{"compound": "tetragonal Fe2MgSc3(110) slab", "space_group": "No. 123", "system": "8.8 Å thin film", "method": "PET-OMat-S (machine-learned potential)", "surface energy [J/m²]": 1.3}
{"compound": "monoclinic Fe2Ni5(100) slab", "space_group": "No. 12", "system": "5.0 Å thin film", "method": "MACE-MPA-0 (machine-learned potential)", "surface energy [J/m²]": 2.3}
{"compound": "CaSb", "space_group": "P63/mmc", "system": "(10-10) surface, 8.2 Å film", "method": "revTPSS", "remark": "doubtful: it includes the strain energy of another functional's geometry", "surface energy [J/m²]": 0.5}
{"compound": "tetragonal C2CaCoFe(100) slab", "space_group": "No. 119", "system": "10.2 Å thin film", "method": "HSE06 hybrid DFT", "remark": "doubtful: it includes the strain energy of another functional's geometry", "surface energy [J/m²]": 2.1}
{"compound": "tetragonal Ir2Si2Sr(100) slab", "space_group": "No. 129", "system": "6.2 Å thin film", "method": "BLYP", "remark": "doubtful: it includes the strain energy of another functional's geometry", "surface energy [J/m²]": 0.9}
{"compound": "La2PtCuGe4", "space_group": "Amm2", "system": "(010) surface, 8.7 Å film", "method": "N12", "remark": "doubtful: it includes the strain energy of another functional's geometry", "surface energy [J/m²]": 1.2}
{"compound": "orthorhombic ordered Mg0.2Zn0.8O(010) slab", "space_group": "No. 71", "system": "8.5 Å thin film", "method": "LDA (VWN)", "remark": "doubtful: it includes the strain energy of another functional's geometry", "surface energy [J/m²]": 1.0}
{"compound": "tetragonal Mn4P2Sc(001) slab", "space_group": "No. 136", "system": "9.1 Å thin film", "method": "r2SCAN-L", "remark": "doubtful: it includes the strain energy of another functional's geometry", "surface energy [J/m²]": 2.6}
{"compound": "ScTa4Fe5", "space_group": "P4/mmm", "system": "(110) surface, 6.4 Å film", "method": "HSE06 hybrid DFT", "remark": "doubtful: it includes the strain energy of another functional's geometry", "surface energy [J/m²]": 2.3}
{"compound": "monoclinic Au3Pd4Sn2(100) slab", "space_group": "No. 12", "system": "8.4 Å thin film", "method": "r2SCAN+SOC", "remark": "doubtful: it includes the strain energy of another functional's geometry", "surface energy [J/m²]": 1.2}
{"compound": "tetragonal C2N2Nb3Ti(100) slab", "space_group": "No. 139", "system": "8.8 Å thin film", "method": "HSE06 hybrid DFT", "remark": "doubtful: it includes the strain energy of another functional's geometry", "surface energy [J/m²]": 1.5}
{"compound": "Y5PtS4", "space_group": "I4/mmm", "system": "(100) surface, 7.8 Å film", "method": "HSE06 hybrid DFT", "remark": "doubtful: it includes the strain energy of another functional's geometry", "surface energy [J/m²]": 1.2}
{"compound": "orthorhombic CaNi2P4(100) slab", "space_group": "No. 70", "system": "5.1 Å thin film", "method": "DFT (PBEsol)", "surface energy [J/m²]": 0.9}
{"compound": "rhombohedral C2MoTaV(11-20) slab", "space_group": "No. 160", "system": "7.6 Å thin film", "method": "optB88-vdW", "remark": "doubtful: it includes the strain energy of another functional's geometry", "surface energy [J/m²]": 3.3}
{"compound": "tetragonal CuMg4Ni(101) slab", "space_group": "No. 124", "system": "4.0 Å thin film", "method": "TM", "remark": "doubtful: it includes the strain energy of another functional's geometry", "surface energy [J/m²]": 1.2}
{"compound": "tetragonal CsNbTe4Tl2(001) slab", "space_group": "No. 121", "system": "13.5 Å thin film", "method": "r2SCAN+D3(BJ)", "surface energy [J/m²]": 0.2}